{"compound": "CaV2O6", "space_group": "P-31m, #162", "method": "DFT-r2SCAN", "electron effective mass in the ab plane [mₑ]": 2.2}
{"compound": "CoMn2O4", "space_group": "P1, #1", "method": "r2SCAN+U", "electron effective mass mn* (density of states) [mₑ]": 11, "effective density of states for electrons at T = 300 K [cm^-3]": 8.9e+20, "energy offset of the next same-spin conduction band [eV]": 0.79, "hole mass [mₑ]": 9.1, "density-of-states mass md* for holes [mₑ]": 6.5, "effective density of states in the valence band at 300 K [cm^-3]": 4.1e+20}
{"compound": "K3Cr2P3S12", "space_group": "P2_1/c, #14", "method": "r2SCAN+rVV10", "ΔHf [eV atom⁻¹]": -0.89}
{"compound": "Bi2CuSbO6", "space_group": "P2_1/c, #14", "method": "r2SCAN shifted to the HSE06 gap", "long-wavelength refractive index": 2.34, "high-frequency dielectric constant ε∞": 5.45, "refractive index n (λ = 589 nm)": 2.45, "long-wavelength birefringence": 0.088, "birefringence at a wavelength of 589 nm": 0.131, "Abbe coefficient": 13}
{"compound": "Nb3V2Si3", "space_group": "P6_3/mcm, #193", "method": "DFT-r2SCAN", "interband ε2 averaged over 800–2500 nm": 46}
{"compound": "WNi2Pt2", "space_group": "C2/m, #12", "method": "DFT-r2SCAN", "density of states at the Fermi energy including spin-orbit interaction [per eV per atom]": 0.65, "cohesive energy including spin-orbit coupling [eV atom⁻¹]": 5.61}
{"compound": "PrBiCu2O2Se2", "space_group": "P4mm", "method": "DFT-HSE06", "remark": "4f levels left out", "calculated bandgap energy [eV]": 1.14}
{"compound": "Ba4PtO", "space_group": "Cmcm, #63", "method": "DFT-r2SCAN", "5p-projected electron count per Ba site in the occupied bands": 5.9, "Ba 5p-band center vs. EF (occupied states) [eV]": -14.15, "5d-projected electron count per Pt site in the occupied bands": 9.6, "Pt 5d-band center vs. EF (occupied states) [eV]": -2.66, "2p-projected electron count per O site in the occupied bands": 5.3, "O 2p-band center vs. EF (occupied states) [eV]": -3.67}
{"compound": "B2 YRh", "space_group": "Pm-3m, #221", "method": "DFT-r2SCAN", "volume-normalised absorption cross-section of a small spherical particle in water over 400–700 nm [μm²/μm³]": 24, "volume-normalised absorption cross-section of a small spherical particle in water over 700–1350 nm [μm²/μm³]": 6.0}
{"compound": "Zr2Zn2In", "space_group": "Cmmm, #65", "method": "DFT-r2SCAN", "zirconium 4d density of states at the Fermi energy per eV per zirconium atom": 0.83, "zinc 3d density of states at the Fermi energy per eV per zinc atom": 0.016, "indium 5s density of states at the Fermi energy per eV per indium atom": 0.010, "indium 5p density of states at the Fermi energy per eV per indium atom": 0.24}
{"compound": "C7H4FeN3O2S2", "space_group": "P-1, #2", "method": "DFT-HSE06", "calculated minimum vertical gap between the valence and conduction bands [eV]": 3.29}
{"compound": "MgRuCuZn", "space_group": "Pmmm", "method": "DFT-r2SCAN", "g(EF) [per eV per atom]": 0.40}
{"compound": "CuP2TeO8", "space_group": "P2_1/m, #11", "method": "r2SCAN shifted to the HSE06 gap", "photon energy hν at the 1 per micron onset of direct absorption [eV]": 4.20, "calculated absorption threshold measured from the band-gap energy [eV]": 0.12, "photon energy hν at the 10 per micron onset of direct absorption [eV]": 4.26, "direct contribution to the absorption coefficient at 589 nm [per μm]": 0.00, "ideal solar cell efficiency for a 0.5 μm thick absorber with direct absorption only [%]": 0.0}
{"compound": "La3NiPt", "space_group": "P2_1/m, #11", "method": "DFT-r2SCAN", "single-crystal elastic constant C11 [GPa]": 63.6, "single-crystal elastic constant C12 [GPa]": 37.3, "single-crystal elastic constant C13 [GPa]": 33.3, "single-crystal elastic constant C22 [GPa]": 80.6, "single-crystal elastic constant C23 [GPa]": 40.1, "single-crystal elastic constant C33 [GPa]": 44.6}
{"compound": "perovskite CaTcO3", "method": "r2SCAN shifted to the HSE06 gap", "long-wavelength refractive index": 2.49, "high-frequency dielectric constant ε∞": 6.18, "refractive index n (λ = 589 nm)": 2.70, "long-wavelength birefringence": 0.046, "birefringence at a wavelength of 589 nm": 0.067, "photon energy hν at the 1 per micron onset of direct absorption [eV]": 2.78}
{"compound": "Ba6N3H2Cl", "space_group": "P-3m1", "method": "r2SCAN+rVV10", "average net Bader charge per Ba atom [e]": 1.32, "average net Bader charge per N atom [e]": -1.84, "average net Bader charge per H atom [e]": -0.77, "average net Bader charge per Cl atom [e]": -0.85}
{"compound": "Sb2AsP", "space_group": "Pm, #6", "method": "r2SCAN+rVV10", "V/N [Å³/atom]": 24.7}
{"compound": "BaPbHgO2Br2", "space_group": "Cm", "method": "DFT-HSE06", "calculated minimum vertical gap between the valence and conduction bands [eV]": 3.86, "calculated band gap including spin-orbit coupling [eV]": 3.59, "calculated lowest direct bandgap including spin-orbit interaction [eV]": 3.65}
{"compound": "Rb3Y2AcSe6", "space_group": "C2/m, #12", "method": "r2SCAN+rVV10", "distance between the nearest yttrium and selenium atoms [Å]": 2.90, "distance between the nearest actinium and selenium atoms [Å]": 3.08, "distance between the nearest rubidium and selenium atoms [Å]": 3.34}
{"compound": "LiAl(IO3)4", "space_group": "P-1, #2", "method": "r2SCAN+rVV10 shifted to the HSE06 gap", "refractive index at 589 nm in a direction 39° from the a axis": 1.98, "refractive index at 589 nm at 39° to the c axis": 2.07, "index of refraction at 589 nm along a principal axis tilted 5° from b": 2.18}
{"compound": "Ca2Co12P7", "space_group": "P-6, #174", "method": "DFT-r2SCAN", "interband ε2 averaged over 800–2500 nm": 36}
{"compound": "ordered Mg0.5Cd0.5Te", "space_group": "Pm, #6", "method": "r2SCAN + SOC", "valence-band spin splitting [meV]": 0.00, "valence-band spin-splitting strength αv [eV Å]": 0.17, "spin-orbit-induced spin splitting in the conduction band [meV]": 0.00, "spin-splitting parameter α of the conduction band [eV Å]": 0.29}
{"compound": "BaSe2", "space_group": "I4_1/amd, #141", "method": "r2SCAN+rVV10", "5p-projected electron count per Ba site in the occupied bands": 6.0, "band center ε_5p − E_VBM of occupied Ba states [eV]": -12.95, "4p-projected electron count per Se site in the occupied bands": 4.8, "band center ε_4p − E_VBM of occupied Se states [eV]": -2.42}
{"compound": "Sc3GeSe2", "space_group": "Immm, #71", "method": "DFT-r2SCAN", "incompressibility [GPa]": 84}
{"compound": "NiGa3", "space_group": "Pnma, #62", "method": "DFT-r2SCAN", "distance between the nearest nickel and gallium atoms [Å]": 2.43}
{"compound": "YMgInTe3", "space_group": "Cmcm, #63", "method": "r2SCAN+rVV10 shifted to the HSE06 gap", "calculated absorption threshold measured from the band-gap energy [eV]": 0.72, "photon energy hν at the 10 per micron onset of direct absorption [eV]": 2.67, "direct contribution to the absorption coefficient at 589 nm [per μm]": 0.16, "ideal solar cell efficiency for a 0.5 μm thick absorber with direct absorption only [%]": 11.6}
{"compound": "Hf2MnFeIr2Al2", "space_group": "P-4m2, #115", "method": "DFT-r2SCAN", "V/N [Å³/atom]": 15.3}
{"compound": "MgZn2S3", "space_group": "Cmc2_1, #36", "method": "r2SCAN shifted to the HSE06 gap", "photon energy hν at the 1 per micron onset of direct absorption [eV]": 3.86, "calculated absorption threshold measured from the band-gap energy [eV]": 0.03, "photon energy hν at the 10 per micron onset of direct absorption [eV]": 4.99, "direct contribution to the absorption coefficient at 589 nm [per μm]": 0.00, "ideal solar cell efficiency for a 0.5 μm thick absorber with direct absorption only [%]": 0.1}
{"compound": "Na2BeGeS4", "space_group": "I-4", "method": "r2SCAN + SOC", "valence-band spin splitting [meV]": 0.00, "spin-orbit-induced spin splitting in the conduction band [meV]": 0.00}
{"compound": "K2Cr3Cl2F6", "space_group": "P2_1/c, #14", "method": "DFT-HSE06", "max. abs. magnetic moment per Cr atom (within atomic spheres) [μ_B]": 3.11}
{"compound": "PbZrO3", "space_group": "P2_1/c, #14", "method": "DFT-r2SCAN", "energy spacing of the two uppermost valence bands [eV]": 0.00}
{"compound": "La2MgIr2", "space_group": "C2/c, #15", "system": "193Ir Mössbauer spectroscopy", "method": "DFT-r2SCAN", "Ir Mössbauer isomer shift with respect to iridium metal [mm/s]": 1.83}